DFT results

With r²SCAN+rVV10, we obtain for a surface Mo atom (bonded to 10 Mo, and to O and C of the adsorbate; level with the adsorbate-free surface's top heavy atom; one of 2 alike) beside intact adsorbed RuCpEt(CO)2 on Mo(110) (clean surface) (coverage 0.89 per nm²) a shortest bond length Mo-Mo of 2.62 Å, a longest bond length Mo-Mo of 3.18 Å, a bond length Mo-O (to the adsorbate) of 2.18 Å and a bond length Mo-C (to the adsorbate) of 2.23 Å.